Calculated properties

crystal & symmetry & system & functional & calculated energy gap of the photodiode's absorbing layer [eV] \\
\hline
ScTeBr & Pmmn & wavelength: 193, thickness: 2000, diameter: 50, bias: 3, gap: HSE06, bands: hse06 & HSE06, with r2SCAN's spin-orbit correction & 1.27 \\
MgSrBaO$_{3}$ & C2/c & wavelength: 213, thickness: 1200, diameter: 40, bias: 3, gap: HSE06, bands: semilocal & HSE06, with r2SCAN's spin-orbit correction & 5.06 \\